Simulation summary

Calculations on BaCaMgAsP (Cmc2_1) with HSE06+SOC yield a undoped carriers of each sign (600 K) of 1.2e+14 per cm³ and a undoped carriers of each sign (900 K) of 1.6e+16 per cm³.
With r2SCAN+SOC, we obtain for AgAlSnTe4 (I-4) (remark: The undoped crystal's own electrons and holes change the coefficient by 10 μV/K or more up to 10¹⁹ per cm³ at 900 K, and the second set's often at heavier doping and lower temperature too. Those values hang on the gap, and on giving electrons and holes the same relaxation time. r2SCAN usually makes a gap too narrow. HSE06 gives these bands a gap of 0.96 eV) a undoped carriers of each sign (300 K) of 6.7e+13 per cm³, a undoped carriers of each sign (600 K) of 7.4e+16 per cm³ and a undoped carriers of each sign (900 K) of 1.2e+18 per cm³.
Calculations on Hg2Cd2ZnTe5 (I-4m2) with HSE06+SOC yield a undoped carriers of each sign (300 K) of 1.5e+13 per cm³, a undoped carriers of each sign (600 K) of 1.8e+16 per cm³ and a undoped carriers of each sign (900 K) of 2.7e+17 per cm³.
With r2SCAN+SOC, we obtain for BaYAgSe3 (Cmcm) a undoped carriers of each sign (900 K) of 4.3e+15 per cm³.
With HSE06+SOC, we obtain for Cu2ZnSnSe3S (Cm) a undoped carriers of each sign (600 K) of 1.8e+16 per cm³ and a undoped carriers of each sign (900 K) of 3.8e+17 per cm³.
Calculations on Sr2ZnBiP (P2_1/m) with r2SCAN+SOC (remark: The undoped crystal's own electrons and holes change the coefficient by 10 μV/K or more up to 10¹⁸ per cm³ at 600 K and up to 10¹⁹ at 900 K, and the second set's often at heavier doping and lower temperature too. Those values hang on the gap, and on giving electrons and holes the same relaxation time. r2SCAN usually makes a gap too narrow. HSE06 gives these bands a gap of 0.68 eV) yield a undoped carriers of each sign (300 K) of 2e+15 per cm³, a undoped carriers of each sign (600 K) of 5.5e+17 per cm³ and a undoped carriers of each sign (900 K) of 4.9e+18 per cm³.
Calculations on BaYAgTeSe2 (Cmcm) with r2SCAN+SOC yield a undoped carriers of each sign (600 K) of 6e+14 per cm³ and a undoped carriers of each sign (900 K) of 5.4e+16 per cm³.
With HSE06+SOC, we obtain for MoS2 (P-6m2) a undoped carriers of each sign (900 K) of 3.1e+15 per cm³.
With HSE06+SOC, we obtain for Ba3Hf2Se7 (I4/mmm) a undoped carriers of each sign (600 K) of 7.1e+15 per cm³ and a undoped carriers of each sign (900 K) of 3.1e+17 per cm³.
Calculations on ordered Sb2Se1.5S1.5 (Pmc2_1) with HSE06+SOC yield a undoped carriers of each sign (900 K) of 3.3e+16 per cm³.
Calculations on NaCuTiS3 (Pnma) with HSE06+SOC yield a undoped carriers of each sign (600 K) of 2.4e+16 per cm³ and a undoped carriers of each sign (900 K) of 8.7e+17 per cm³.
With HSE06+SOC, we obtain for In2Se3 (Imm2) a undoped carriers of each sign (600 K) of 4.7e+14 per cm³ and a undoped carriers of each sign (900 K) of 3.4e+16 per cm³.
Calculations on spinel ZnSc2Se4 with r2SCAN+SOC (remark: The undoped crystal's own electrons and holes change the coefficient by 10 μV/K or more up to 10¹⁸ per cm³ at 600 K and up to 10¹⁹ at 900 K, and the second set's often at heavier doping and lower temperature too. Those values, of which some even have their sign reversed, hang on the gap, and on giving electrons and holes the same relaxation time. r2SCAN usually makes a gap too narrow. HSE06 gives these bands a gap of 0.85 eV) yield a undoped carriers of each sign (300 K) of 4.7e+15 per cm³, a undoped carriers of each sign (600 K) of 5.9e+17 per cm³ and a undoped carriers of each sign (900 K) of 4e+18 per cm³.
With r2SCAN+SOC, we obtain for SrAs3 (C2/m) (remark: The undoped crystal's own electrons and holes change the coefficient by 10 μV/K or more up to 10²⁰ per cm³ at 300 K, up to 10²⁰ at 600 K and up to 10²⁰ at 900 K, and the second set's often at heavier doping and lower temperature too. Those values, of which some even have their sign reversed, hang on the overlap, and on giving electrons and holes the same relaxation time. r2SCAN can close a real gap) a undoped carriers of each sign (300 K) of 8.4e+19 per cm³, a undoped carriers of each sign (600 K) of 1.1e+20 per cm³ and a undoped carriers of each sign (900 K) of 1.6e+20 per cm³.
Calculations on SrBiBS4 (C2/m) with r2SCAN+SOC yield a undoped carriers of each sign (900 K) of 7.8e+15 per cm³.
With HSE06+SOC, we obtain for BiIn2Te4 (P4/nnc) a undoped carriers of each sign (600 K) of 3.7e+15 per cm³ and a undoped carriers of each sign (900 K) of 2.8e+17 per cm³.
With r2SCAN+SOC, we obtain for Ru2ZrSi (Fm-3m) (remark: The undoped crystal's own electrons and holes change the coefficient by 10 μV/K or more up to 10¹⁹ per cm³ at 600 K and up to 10¹⁹ at 900 K, and the second set's often at heavier doping and lower temperature too. Those values hang on the gap, and on giving electrons and holes the same relaxation time. HSE06 gives these bands a gap of 0.89 eV) a undoped carriers of each sign (300 K) of 2.2e+16 per cm³, a undoped carriers of each sign (600 K) of 2.4e+18 per cm³ and a undoped carriers of each sign (900 K) of 1.5e+19 per cm³.
With r2SCAN+SOC, we obtain for BaSrTe2 (R-3m) a undoped carriers of each sign (900 K) of 1.7e+15 per cm³.
With r2SCAN+SOC, we obtain for CaIr2Ge2 (I4/mmm) (remark: The undoped crystal's own electrons and holes change the coefficient by 10 μV/K or more up to 10²¹ per cm³ at 300 K, up to 10²¹ at 600 K and up to 10²¹ at 900 K, and the second set's often at heavier doping and lower temperature too. Those values, of which some even have their sign reversed, hang on the overlap, and on giving electrons and holes the same relaxation time) a undoped carriers of each sign (300 K) of 4.5e+21 per cm³, a undoped carriers of each sign (600 K) of 4.5e+21 per cm³ and a undoped carriers of each sign (900 K) of 4.6e+21 per cm³.
Calculations on SrSnS2 (P2_1/c) with HSE06+SOC yield a undoped carriers of each sign (900 K) of 6.9e+14 per cm³.
Calculations on rhombohedral Bi2Te3 with r2SCAN+SOC (remark: The undoped crystal's own electrons and holes change the coefficient by 10 μV/K or more up to 10¹⁹ per cm³ at 300 K, up to 10²⁰ at 600 K and up to 10²⁰ at 900 K, and the second set's often at heavier doping and lower temperature too. Those values hang on the gap, and on giving electrons and holes the same relaxation time. r2SCAN usually makes a gap too narrow. HSE06 gives these bands a gap of 0.10 eV) yield a undoped carriers of each sign (300 K) of 2.3e+18 per cm³, a undoped carriers of each sign (600 K) of 1.7e+19 per cm³ and a undoped carriers of each sign (900 K) of 4.4e+19 per cm³.
With HSE06+SOC, we obtain for HgAsP (R3m) a undoped carriers of each sign (600 K) of 6.8e+16 per cm³ and a undoped carriers of each sign (900 K) of 1.3e+18 per cm³.
With r2SCAN+SOC, we obtain for GaAs (P4_2/mnm) (remark: The undoped crystal's own electrons and holes change the coefficient by 10 μV/K or more up to 10¹⁸ per cm³ at 900 K, and the second set's often at heavier doping and lower temperature too. Those values hang on the gap, and on giving electrons and holes the same relaxation time. r2SCAN usually makes a gap too narrow. HSE06 gives these bands a gap of 1.24 eV) a undoped carriers of each sign (600 K) of 3.6e+15 per cm³ and a undoped carriers of each sign (900 K) of 1.5e+17 per cm³.
With r2SCAN+SOC, we obtain for PdSi3P2 (P1) (remark: The undoped crystal's own electrons and holes change the coefficient by 10 μV/K or more up to 10¹⁸ per cm³ at 300 K, up to 10¹⁹ at 600 K and up to 10²⁰ at 900 K, and the second set's often at heavier doping and lower temperature too. Those values, of which some even have their sign reversed, hang on the gap, and on giving electrons and holes the same relaxation time. r2SCAN usually makes a gap too narrow. HSE06 gives these bands a gap of 0.35 eV) a undoped carriers of each sign (300 K) of 8.9e+17 per cm³, a undoped carriers of each sign (600 K) of 8.5e+18 per cm³ and a undoped carriers of each sign (900 K) of 2.7e+19 per cm³.